transition-state theory on r2SCAN+rVV10 predicts that the reaction Ge-O + NH3 → Ge-NH2 + H-O of one molecule with one Ge-O bond in GeO$_2$ in non-crystalline form (at one typical 1.76 Å bond, attacked Ge bonded to O at 1.76, 1.76, 1.76 and 1.77 Å, leaving O bonded to 2 Ge at 126° to the bond) (remark: not checked against measurements; a learned potential made the glass; other bonds change too; may be several orders of magnitude too high; the highest of 2 saddles; includes a lasting rearrangement of the glass; a higher saddle may lie on the way; no tunnelling or back reaction) has a log10 of the rate per bond in s⁻¹ (in equilibrium with the gas at 1 bar, 25 °C) of -17.9.

transition-state theory on r2SCAN+rVV10 gives the reaction Si-Si + NH3 → Si-NH2 + H-Si of one molecule with one Si-Si bond in amorphous SiOₓ with x = 1.75 (modelled as Si40O70) (at one 2.31 Å bond picked as typical, with the attacked Si bonded to 3 O and 1 Si, and the leaving Si to 3 O and 1 Si at angles of 104°, 112° and 113° to the bond) (remark: not checked against measurements; the glass is a bond-switching model; other bonds change too; no tunnelling or back reaction) a log10 of the rate per bond in s⁻¹ (in equilibrium with the gas at 1 bar, 400 °C) of -20.0 and a log10 of the rate per bond in s⁻¹ (in equilibrium with the gas at 1 bar, 900 °C) of -9.3.

transition-state theory on r2SCAN+rVV10 predicts that the reaction Ge-S + NH3 → Ge-NH2 + H-S of one molecule with one Ge-S bond in GeS$_2$ in non-crystalline form (site selected as typical, Ge–S distance 2.22 Å, first shell of 4 S for the attacked Ge and 2 Ge for the leaving S, Ge–S–Ge = 100°) (remark: not checked against measurements; a learned potential made the glass; other bonds change too; may be several orders of magnitude too high; the highest of 2 saddles; no tunnelling or back reaction) has a log10 of the rate per bond in s⁻¹ (in equilibrium with the gas at 1 bar, 25 °C) of -15.3.

transition-state theory on r2SCAN+rVV10 gives the reaction Y-O + NH3 → Y-NH2 + H-O of one molecule with one Y-O bond in amorphous Y2O3 (at one 2.19 Å bond picked for a low transition state, with the attacked Y bonded to 6 O, and the leaving O to 3 Y at angles of 113° and 124° to the bond) (remark: not checked against measurements; a learned potential made the glass; other bonds change too; the search is unsure in glasses with a metal; the attacked bond doesn't fully break; includes a lasting rearrangement of the glass; no tunnelling or back reaction) a log10 of the rate per bond in s⁻¹ (in equilibrium with the gas at 1 bar, 400 °C) of 5.9 and a log10 of the rate per bond in s⁻¹ (in equilibrium with the gas at 1 bar, 900 °C) of 5.6.